DFT results

Ca$_{5}$Ga$_{2}$N$_{4}$ [Cmce, #64]
functional: r2SCAN
one-dimensional r.m.s. amplitude of vibration of calcium atoms at 0 K: 0.049 angstrom
one-dimensional r.m.s. amplitude of vibration of gallium atoms at 0 K: 0.043 angstrom
one-dimensional r.m.s. amplitude of vibration of nitrogen atoms at 0 K: 0.058 angstrom

ZnFeIrO6 [P-31c]
functional: r2SCAN+U
one-dimensional r.m.s. amplitude of vibration of zinc atoms at 0 K: 0.045 angstrom
one-dimensional r.m.s. amplitude of vibration of iron atoms at 0 K: 0.039 angstrom
one-dimensional r.m.s. amplitude of vibration of iridium atoms at 0 K: 0.027 angstrom
one-dimensional r.m.s. amplitude of vibration of oxygen atoms at 0 K: 0.054 angstrom